r2SCAN+D3(BJ) gives BiSbSe2Te [R3m] a CBM effective mass of 0.13 m₀. HSE06@PBE gives the (100) surface of SiO2 [I41/amd] (3.5 Å film) a calculated energy gap of 7.02 eV. As measured, bulk SiO2 (phase not stated) has a band gap of 9.0 eV (300 K). PET-MAD-S 1.6 (machine-learned potential) predicts that Zn-site Al (AlZn) (site 3 of 3) in Zn5Pd5YLa [P3m1] (1-in-15 replacement) has a ΔE_sub of -0.18 eV. DFT (LDA) gives a (001)-oriented surface of magnesium metagermanate [C2/m] (5.9 Å slab) (remark: doubtful: it includes the strain energy of another functional's geometry) a surface energy per unit area of 1.13 J/m2.